Computed values

We ran r²SCAN+U on RbFeF4 (P4/mbm) (remark: has imaginary modes; without LO-TO splitting) and found that its highest optical phonon frequency at Γ is 600 cm⁻¹.
When NaLiNb2Se4 (#164) is calculated with r²SCAN, the Na c-axis RMS displacement at 298 K is 0.108 angstrom, the Na RMS displacement ⊥ c at 298 K is 0.120 angstrom, the Li c-axis RMS displacement at 298 K is 0.133 angstrom, the Li RMS displacement ⊥ c at 298 K is 0.143 angstrom, the Nb c-axis RMS displacement at 298 K is 0.065 angstrom and the Nb RMS displacement ⊥ c at 298 K is 0.070 angstrom.
We ran r²SCAN and HSE06 on Cu2In2O5 (#33) and found that its strongest IR peak position is 460 cm⁻¹, its IR intensity of the most intense mode is 1172 km/mol, its summed IR intensity ΣI_IR is 4858 km/mol and its highest polar LO phonon frequency is 648 cm⁻¹.
When electrons in Na2[B(OH)4]Cl (P4/nmm) is calculated with HSE06 + spin-orbit coupling, the S (600 K, doping 1e+18 cm⁻³) is -492 uV/K, the S (600 K, doping 1e+19 cm⁻³) is -296 uV/K and the S (600 K, doping 1e+20 cm⁻³) is -123 uV/K.
When SrMg2P2 (#164) is calculated with r²SCAN, the F_vib(50 K) is 41 meV per atom, the F_vib(100 K) is 38 meV per atom, the F_vib(200 K) is 25 meV per atom, the F_vib(298 K) is 2 meV per atom, the F_vib(600 K) is -111 meV per atom and the F_vib(1000 K) is -320 meV per atom.
We ran r²SCAN on Mg3WO6 (#14) and found that its energy above the convex hull is 62 meV per atom, its cohesive energy (E_coh) is 5.73 eV/atom, its mass per unit volume is 5.74 g/cc and its formation energy with SOC is -2.715 eV/atom.
We ran r²SCAN on Sr2Ga2SiO7 (#4) and found that its largest thickness-shear coupling k² is 0.8 %, its maximum e_31,f is 0.23 C/m2 and its largest piezoelectric energy harvesting (PEH) figure of merit is 0.63 GPa.
We ran r²SCAN on Fe3Ga4 (#12) and found that its 1D u_rms(Fe) at 0 K is 0.041 angstrom and its 1D u_rms(Ga) at 0 K is 0.044 angstrom.